Computed values

NiWB<sub>2</sub> (Pm) by r2SCAN+rVV10 → N(E) within ~0.4 eV of E<sub>F</sub> 0.360 states/eV per atom, energy relative to the composition-weighted average of WB and NiB in their Cmcm forms 65.70 meV atom⁻¹
Ga<sub>4</sub>NAs<sub>3</sub> (Cm) by HSE06 → V/N 19.6 A^3/atom
Ca<sub>2</sub>MgS<sub>3</sub> (Cc) by PBEsol → static ε<sub>r</sub> 6.6
BaMgAl3 (I-4m2), +2% uniaxial strain along [100] by HSE06 → V/N 25.3 A^3/atom
TiCu<sub>3</sub> (P6<sub>3</sub>/mmc) by PBEsol → bulk modulus B 157 GPa
BeTe (P4<sub>2</sub>/mnm) by HSE06 → calculated minimum direct band gap 2.946 eV [observed: BeTe (F-43m): smallest direct gap = 4.1 eV (298 K)]
Ca4Mg (I4/m) by HSE06 → stiffness matrix element C33 34.19 GPa, stiffness matrix element C44 15.78 GPa, ν (Hill average) 0.312, longitudinal wave velocity of the polycrystalline aggregate 4.415 km s⁻¹, polycrystalline shear wave velocity 2.306 km s⁻¹, elastic Debye temperature θ<sub>D</sub> 225.8 K
RbPdO<sub>6</sub>Br (P312) by evGW0@PBEsol → calculated minimum direct band gap 3.413 eV
Ga4GeAs2Se (I-42m) by evGW@r2SCAN → calculated minimum direct band gap 1.575 eV
Mg2CdZnS4 (Cm) by PBEsol → bulk modulus B 62 GPa
cubic perovskite SrFeO3 (Pm-3m), +3% uniaxial strain along [001] by PBEsol+DMFT → largest paramagnetic-state d-shell local moment at long times 3.716 μ_B, largest instantaneous d-electron local moment 3.882 μ_B
NiGaO3 (P63/mmc), -0.5% biaxial strain in the (11-20) plane by PBEsol → minimum optical phonon frequency ω<sub>min</sub> at the Γ point (imaginary modes negative) 89.30 cm^-1
Na<sub>2</sub>LaBiS<sub>4</sub> (P2/m) by r2SCAN+D4 → calculated minimum direct band gap 2.534 eV
CaAlPO (P6<sub>3</sub>mc) by r²SCAN → direction-averaged hole mass m<sub>h</sub> (harmonic mean) 0.426 m0
Pd<sub>3</sub>In (Pm-3m) by HSE06 (remark: doubtful: the k-mesh, or the interpolation on it, may be too coarse) → N(E) within ~0.2 eV of E<sub>F</sub> 0.487 states/eV per atom
CsBiS<sub>2</sub> (R-3m) by vdW-DF-C09 → CBM effective mass 0.23 m0
Be<sub>4</sub>SO<sub>3</sub> (Amm2), biaxially strained by +2% in the (001) plane by SevenNet-0 (machine-learned potential) → V/N 9.1 A^3/atom
Ba<sub>2</sub>N<sub>2</sub>Br (C2/c) by HSE06 → N(E) within ~0.2 eV of E<sub>F</sub> 0.155 states/eV per atom
NiWF<sub>6</sub> (R-3) by LDA → formation energy from the elements -2.48 eV/atom
Ra2AsPH2 (Pm) by TM → V/N 27.1 A^3/atom
In<sub>4</sub>PN<sub>2</sub>Sb (P-4m2) by HSE06 (remark: without LO-TO splitting) → ω<sub>max</sub>(Γ) 465 cm^-1
CsNaOsO<sub>4</sub> (I-4), biaxially strained by -0.5% in the (100) plane by PBEsol → calculated bandgap energy 1.19 eV
TaNbAl (I4mm) by PBEsol → stiffness matrix element C13 116.5 GPa, stiffness matrix element C33 247.9 GPa, stiffness matrix element C44 56.03 GPa, Drude plasma energy ħω_p averaged over directions 4.021 eV, ħω_p,ab 3.748 eV, intraband plasma frequency ω<sub>p</sub> (E ∥ c) 4.516 eV
Cu<sub>5</sub>In (C2/m), biaxially strained by -3% in the (001) plane by HSE06 → V/N 13.1 A^3/atom